crystal; symmetry; case; method; remark; formation energy per atom [eV per atom]; observed
tetragonal Ta5Mo4Ni; No. 123; -; r²SCAN+rVV10; -; -0.2; -
MgSc5N6; C2/m; -; DFT-HSE06; doubtful: it includes the strain energy of another functional's geometry; -1.7; -
tetragonal NbF4; No. 139; -; optPBE-vdW; -; -3.1; -
monoclinic TlSbF6; No. 12; -; DFT-HSE06; doubtful: it includes the strain energy of another functional's geometry; -2.4; -
monoclinic MgSb2F8; No. 12; 2D form, number of layers: 1; PET-MAD-S 1.6+D3(BJ) (machine-learned potential); -; -2.8; -
cubic ScZrRuCo; No. 216; -; r²SCAN+rVV10; -; -0.5; -
tetragonal CaRhGeSi2; No. 107; -; DFT-HSE06; doubtful: it includes the strain energy of another functional's geometry; -0.6; -
tetragonal ScRu2Ga2; No. 127; -; DFT-HSE06; doubtful: it includes the strain energy of another functional's geometry; -0.6; -
rhombohedral KBiSeTe; No. 160; -; r²SCAN+D4; -; -0.8; -
Sc6Mn3Al2GaC3; C2/m; -; DFT-PBEsol; -; -0.5; -
rhombohedral Ca2HgI4; No. 166; -; DFT-r2SCAN; doubtful: it includes the strain energy of another functional's geometry; -1.7; -
trigonal La3Pd6Zn2Al; No. 164; -; DFT-r2SCAN; -; -0.7; -
PbCaZnS3; Cmcm; -; DFT-PBEsol; -; -1.1; -
tetragonal SrCaZn2Cl8; No. 82; -; PBEsol+D3(BJ); -; -2.0; -
orthorhombic PbHg3Se4; No. 31; -; vdW-DF2; doubtful: it includes the strain energy of another functional's geometry; -0.2; -
Rb4KF5; I4/m; -; SCAN+rVV10; doubtful: it includes the strain energy of another functional's geometry; -2.9; -
VGa3; I4/mmm; -; PET-OMat-S (machine-learned potential); -; -0.2; -
orthorhombic MgHfTiO5; No. 36; -; r²SCAN-L; doubtful: it includes the strain energy of another functional's geometry; -3.4; -
Ba2GeO2S2; P21/m; -; DFT-r2SCAN; -; -2.2; -
monoclinic CuIrPt2Ni4Al8; No. 12; -; DFT-PBEsol; -; -0.7; -
tetragonal In2GaPSb2; No. 119; -; mBEEF; doubtful: it includes the strain energy of another functional's geometry; -0.2; -
SrCa3Ge2O8; Amm2; -; DFT-HSE06; -; -2.5; -
monoclinic La6As3BiSb2; No. 12; -; BEEF-vdW; doubtful: it includes the strain energy of another functional's geometry; -1.3; -
tetragonal InTe; -; -; DFT-PBEsol; -; -0.3; formation enthalpy -17.2 kcal/mol (298 K)